Calculated properties

Ir (#225), (111) cleavage with H occupying interstitial sites on the fracture plane, H areal density 15.63 nm⁻², i.e. 1 per 2D primitive cell, uncharged cell, interlayer spacing 2.22 Å at the cut
functional: r2SCAN+rVV10 on r2SCAN geometries
E_seg per H atom (bulk → relaxed cleavage surface, negative values weaken cohesion): -1.53 eV
relative shift of the relaxed separation work from the pure-crystal value: -64.8 %